Formula & Symmetry & System & measured & Method & Remark & Result \\
\hline
tantalum vanadium nitride (Ta$_2$VN$_3$) & P$\bar{6}$, no. 174 & Hf dopant on a Ta site (Hf$_{\mathrm{Ta}}$) (6-fold site), 16.7% Hf & - & DFT-r2SCAN & - & density of states within about 0.4 eV of the Fermi energy 0.164 states/eV per atom \\
Sb$_2$SeTe$_2$ & Pm, no. 6 & (010) face, 14.7 Å film & - & DFT-HSE06 & - & valence band maximum below the vacuum level 5.20 eV \\
InGa$_2$SbAs$_2$ & P3m1, no. 156 & (11$\bar{2}$0) face, 4.3 Å film & - & DFT-HSE06 & - & computed min. direct gap 2.172 eV \\
Ga$_2$NP & P3m1, no. 156 & - & - & DFT-r2SCAN & - & density of states within about 0.4 eV of the Fermi energy 0.062 states/eV per atom \\
Ga$_2$NAs & P3m1, no. 156 & (11$\bar{2}$0) face, 9.0 Å film & - & DFT-HSE06 & - & computed band gap 0.97 eV \\
Ge$_7$C & P3m1, no. 156 & neutral C self-interstitial (C$_{\mathrm{i}}$), 32-atom cell, C-rich & - & PET-MAD-S 1.6 (machine-learned potential) & - & defect formation energy 1.21 eV \\
tantalum vanadium oxide (TaVO$_5$) & P2$_1$/m, no. 11 & (010) face, 9.3 Å film & - & DFT (LDA) & - & CBM depth below vacuum 5.63 eV \\
intermetallic IrPt & R$\bar{3}$m, no. 166 & (10$\bar{1}$0) face, 4.0 Å film & - & PET-MAD-S 1.6 (machine-learned potential) & - & γ$_{surf}$ 2.14 J/m^2 \\
Zn5SeTe4 & I-4 & (100) surface, 4.7 Å film & - & DFT-PBEsol & - & CBM depth below vacuum 3.57 eV \\
tin arsenide (Sn$_4$As$_3$) & R$\bar{3}$m, no. 166 & Si dopant on an As site (SiAs) (site 1 of 2), 1 in 12 & - & DFT-PBEsol & - & substitution energy E$_{sub}$ 0.70 eV \\
nickel silicide (NiSi) & - & film, in (001) orientation,, about 8 Å thick & - & DFT-PBE & - & unit cell dimension a 3.351 Å; unit-cell parameter b 5.190 Å; average nearest-neighbor distance ⟨d$_{NN}$⟩ 2.283 Å; thickness between the outermost atoms 7.124 Å \\
beta-PtI$_2$ & P2$_1$/c, no. 14 & (001) face, 10.2 Å film & - & DFT-PBEsol & - & CBM depth below vacuum 5.18 eV \\
SbVSe$_4$ & P2/m, no. 10 & two-dimensional crystal, 2 layers & - & DFT-PBE & - & net spin moment 0.09 μB per atom \\
calcium copper aluminum antimonide (CaCuAlSb$_2$) & P3m1, no. 156 & (11$\bar{2}$0) face, 4.4 Å film & - & DFT-PBE & - & valence band maximum below the vacuum level 4.46 eV \\
Bi$_3$SbS$_2$TeSe$_3$ & Cm, no. 8 & two-dimensional crystal, 1 layer & - & HSE06@PBE & doubtful & CBM depth below vacuum 4.93 eV \\
Na2LiN3O6 & Imm2 & - & - & PBE+D3(BJ) & doubtful & harmonic average of the effective mass of holes over crystal directions 4.193 m0 \\
Mn2HgSn & Pmmm & - & - & DFT-PBE & - & density of states within about 0.4 eV of the Fermi energy 0.659 states/eV per atom; largest local magnetic moment (spin contribution) 3.516 μ_B \\
hexagonal GaP & - & neutral Ga vacancy (VGa), under -1.5% of biaxial strain in the (0001) plane, 36-atom cell, P-rich & - & DFT-PBE & - & defect formation energy 3.19 eV \\
Al2PAs & R3m & neutral P interstitial, under -1% of biaxial strain in the (0001) plane ({111} on the underlying cubic axes), 28-atom cell & - & DFT-PBEsol & - & maximum atomic displacement in the host lattice 1.102 Å \\
NaBiO2 & P21/m & (001) surface, 19.4 Å film & - & DFT-PBE & doubtful: the cells may differ in a second way, such as a distortion that only some of them made, so their differences needn't come from the stated change & γ$_{surf}$ -0.46 J/m^2 \\
intermetallic RhCo$_2$ & P$\bar{3}$m1, no. 164 & - & - & DFT-PBEsol & - & net spin moment 1.14 μB per atom \\
magnesium cadmium gallium oxide (MgCdGa$_4$O$_8$) & F$\bar{4}$3m, no. 216 & - & - & GFN1-xTB (tight binding) & - & isotropic shear modulus μ (Hill approximation) 31.08 GPa; VRH Young's modulus 83.84 GPa; Γ-point frequency of the computational cell's topmost phonon branch 542.6 cm-1; mixing enthalpy with respect to Fd$\bar{3}$m MgGa$_2$O$_4$ and Fd$\bar{3}$m CdGa$_2$O$_4$ -11.21 meV per atom; VRH Poisson's ratio 0.349; aggregate compressional wave velocity V$_P$ 4.902 km s⁻¹ \\
ordered PtS$_{0.5}$Te$_{0.5}$ & R3m, no. 160 & two-dimensional crystal, 2 layers & - & DFT (LDA) & - & cleaving energy 0.66 J/m^2 \\
GaAl$_5$P$_3$As$_3$ & P3m1, no. 156 & neutral P on the Ga site (PGa), 48-atom cell, from the pure elements & - & PBEsol+D3(BJ) & doubtful: it includes the strain energy of another functional's geometry & defect formation energy 2.41 eV \\
zirconium boride (ZrB$_{12}$) & Fm$\bar{3}$m, no. 225 & (001) face, 11.1 Å film & - & DFT-PBEsol & - & density of states within about 0.2 eV of the Fermi energy 0.167 states/eV per atom \\
Bi$_2$Sb$_4$Se$_3$Te$_6$ & C2/m, no. 12 & two-dimensional crystal, 1 layer & - & PBE+D3(BJ) & - & CBM depth below vacuum 4.31 eV \\
zinc-blende ZnSe & F-43m & (110) surface, 10.0 Å film & surface energy 0.6 J/m² ((110) face, fracture energy, fracture experiments) & PET-OMat-S (machine-learned potential) & - & γ$_{surf}$ 0.31 J/m^2 \\
intermetallic Co$_3$Al$_4$ & Cm, no. 8 & (010) face, 4.1 Å film & - & DFT (LDA) & - & density of states within about 0.2 eV of the Fermi energy 1.329 states/eV per atom \\
titanium tantalum niobium carbide (TiTa$_2$NbC$_4$) & R3m, no. 160 & (11$\bar{2}$0) face, 6.3 Å film & - & PET-OMAD-S (machine-learned potential) & - & γ$_{surf}$ 3.60 J/m^2 \\
rhombohedral Bi2Se3 & R-3m & sheet, 2 layers & - & PBE+D3(BJ) & - & valence band maximum below the vacuum level 5.59 eV \\
CaF2 & - & (010) film, about 8 Å thick, with Br for the outermost F & - & DFT-PBE & - & valence band maximum below the vacuum level 5.95 eV \\
RhPbBi & Ima2 & (010) surface, 6.7 Å film & - & DFT-PBEsol & - & average nearest-neighbor distance ⟨d$_{NN}$⟩ 2.700 Å; vertical distance between the film's topmost and bottommost nuclei 5.547 Å; shortest interatomic distance 2.651 Å \\